methyl-terminated amorphous SiO2 with residual OH (2.8 Si-CH3 and 1.4 OH per nm²), a model of SiOCH, reaction RuCpEt(CO)2 → Ru(C5H5)Et(CO)* + CO (RuCpEt(CO)2 = dicarbonyl(cyclopentadienyl)(ethyl)ruthenium) at a full inhibitor layer of bis(dimethylamino)dimethylsilane (bound by SiMe2(NMe2)2 + H* → SiC4H12N* + C2H7N; 0.7 per nm²), 1.45 nm² of surface per supercell / optB88-vdW//r²SCAN+rVV10 (remark: not checked against measurements; from a constrained structure, not a true saddle; one patch of a glass that a learned potential made; the slab may have a lower form) / saddle-point energy relative to the isolated reactants 1.97 eV / E_a from the adsorbed state 2.85 eV / change in transition-state energy due to the inhibitor (inhibited − uninhibited, most favorable site on each) 0.86 eV
clean W(110), reaction Ru(acac)2(CO)2 → C12H13O6Ru* + H* (by C-H scission; Ru(acac)2(CO)2 = bis(acetylacetonato)dicarbonylruthenium), 1.48 nm² of surface per supercell / rev-vdW-DF2//r²SCAN+rVV10 (remark: r2SCAN+rVV10 missed its lab check on barriers; a lower path may exist) / saddle-point energy relative to the isolated reactants -3.62 eV
amorphous phase of Si3N4, reaction Si-N + NH3 → Si-NH2 + H-N of one molecule with one Si-N bond, one bond chosen as representative, 1.74 Å long, coordination 4 N at the attacked Si and 3 Si at the leaving N, angles to the bond at that N 109° and 130° / rev-vdW-DF2 on r²SCAN+rVV10 geometries (remark: barely checked against measurements; a learned potential made the glass; probably about 0.2 eV too low, to judge by coupled cluster on molecules; the attacked bond doesn't fully break; a higher saddle may lie on the way) / transition-state energy relative to the gas-phase molecule and pristine glass 2.66 eV
amorphous HfO2 with 6.7 OH/nm², reaction O-H* + HfCl4 → O-HfCl3* + HCl at a full inhibitor layer of 2,2,6,6-tetramethyl-3,5-heptanedione (enol) (bound by Hthd + OH* → C11H19O2* + H2O; 1.7 per nm²), 1.19 nm² of surface per supercell / rev-vdW-DF2//r²SCAN+rVV10 (remark: not checked against measurements; a surface atom is drawn up, over an unknown barrier; an unconfirmed saddle; one patch of a glass that a learned potential made) / saddle-point energy relative to the isolated reactants 0.69 eV / E_a from the adsorbed state 1.04 eV / change in transition-state energy due to the inhibitor (inhibited − uninhibited, most favorable site on each) 2.01 eV
amorphous Al2O3 with 7.2 OH/nm², reaction O-H* + Ru(cymene)(chd) → O-Ru(chd)(cymene·H)* (Ru(cymene)(chd) = (1,3-cyclohexadiene)(p-cymene)ruthenium), 1.11 nm² of surface per supercell / HSE06-D3(BJ)//r²SCAN+rVV10 (remark: r2SCAN+rVV10 missed its lab check on barriers; a lower path may exist; an approximate top, which may be no true saddle; crowded by its periodic images; one patch of a glass that a learned potential made; the slab has a lower form) / saddle-point energy relative to the isolated reactants 0.90 eV